| Formula | System | Method | Remark | Result |
|---|---|---|---|---|
| Si(110), with one H on each top Si atom | etch step (*Si)(*SiH)2SiF + F2(g) → (*SiH)2SiF2 + *SiF (F2 breaking the Si-Si back bond), 1.25 nm² cell | r²SCAN+rVV10 | - | length of the new Si-F bond in the product (shorter of two) 1.60 Å; length of the new Si-F bond in the product (longer of two) 1.64 Å |
| amorphous SiO2 with 4.1 Si-CH3 per nm² | etch step (*O)3Si(CH3) + HF(g) → (*O)3SiF + CH4(g) (HF replacing CH3), at a site where one Si atom starts bonded to O at 1.62, O at 1.64, O at 1.67, C at 1.85 Å, 1.45 nm² cell | r²SCAN+rVV10 | may include the release of crowding strain; one patch of a glass that a learned potential made; one site of one small amorphous model | length of the new Si-F bond in the product 1.58 Å |
| amorphous Si3N4 surface bearing 4.3 fluorine atoms and 4.3 NH groups per square nanometer | etch step (*N)3SiF + HF(g) → (*N)2SiF2 + *NH (HF breaking the Si-N back bond), reacting Si: initial d(Si-F) = 1.58 Å, d(Si-N) = 1.73, 1.77, 1.80 Å, 1.80 Å bond broken, 1.16 nm² supercell | r²SCAN+rVV10 | its edge-sharing tetrahedra may be unusually reactive; one patch of a glass that a learned potential made; one site of one small amorphous model; the surface is metastable, as it has a lower form | length of the new Si-F bond in the product 1.58 Å; length of the new N-H bond in the product 1.02 Å |